Computed values

Calculations on the (101) surface of Fr2PoCl4Br2 (I4/mmm) (12.4 Å film) with PBEsol yield a VBM depth below vacuum of 6.37 eV.
Calculations on a tellurium substitutional on sulfur in 2H-TaS2 (substitution level 1/16) with r2SCAN+rVV10 (remark: doubtful: the cells may differ in a second way, such as a distortion that only some of them made, so their differences needn't come from the stated change) yield a substitutional energy of 1.32 eV.
With HSE06, we obtain for the (010) Cu3 F2 O2 surface (P21/c) (thickness t = 9.0 Å) (remark: doubtful: two programs disagree under PBEsol) a magnetic moment of 0.43 μB/atom.
With PBEsol, we obtain for a neutral Co vacancy in MnCoZn2 (P4mm) (32-atom cell, from the pure elements) (remark: doubtful: it relaxed to a cell whose proportions differ from the given one's by over 8%) a defect formation enthalpy ΔH_f of 1.92 eV.
With vdW-DF-cx, we obtain for a neutral iron vacancy (site 1 of 2) in Fe1 O5 P1 Zn1 (P-1) (32 atoms per supercell) a total spin moment m_s of the cell of 4 μ_B and a largest local magnetic moment (spin contribution) of 3.148 μ_B.
With HSE06, we obtain for Cs1 F1 I1 (I4/mmm) a calculated band-gap energy of 2.86 eV.
Calculations on the (100) Sr1 Zn3 surface (C2/m) (thickness t = 10.6 Å) with r2SCAN+rVV10 yield a work function of 2.98 eV.
With HSE06, we obtain for the neutral scandium self-interstitial in C3 O1 Sc8 Se3 (R-3m) (30 atoms per supercell) an electronic density of states near the Fermi level (within about 0.4 eV) of 0.294 states/eV per atom.